Simulation summary

According to N12-SX, the (010) surface of Ir2S3 [Pbcn] (12.0 Å film) has an ionisation energy of 5.68 eV.
According to r²SCAN, Co substituting for Ti (7-fold site) in Ti5Te4 [I4/m] (1 in 15) has a density of states N(E) averaged over approximately E_F ± 0.4 eV of 0.901 states/eV per atom.
At the HSEsol level, the (010) surface of Ag3InSn2 [Cmcm] (4.3 Å film) shows a work function of 4.22 eV.
According to WC, Al2S2Se [I41md] has an electron effective mass m* of 0.38 m_0.
At the r²SCAN level, Pb3TiO5 [P21] shows a formation energy from the elements of -1.94 eV atom⁻¹.
At the PBEsol+SOC level, a slab cut parallel to the (001) plane of AuNi (≈14-Å-thick layer) shows a work function of 5.12 eV.
At the PBEsol level, a Nb-for-Ti substitution (next to 10 Au) in Au5Ti3 [P4/mmm] (Nb doping level: 16.7%) (remark: doubtful: the cell isn't fully relaxed) shows a density of states N(E) averaged over approximately E_F ± 0.4 eV of 0.870 states/eV per atom, an electron spin polarization in an energy window around E_F of 4.31 %, a cell spin magnetic moment of 0.790 μ_B and a highest spin magnetic moment among all atomic sites of 0.343 μ_B.
At the WC level, ordered Ba0.5Sr0.5SnSe2 [P2/m] shows a calculated largest E_g near the Fermi energy of 1.018 eV and a calculated HOMO-LUMO gap of 1.018 eV.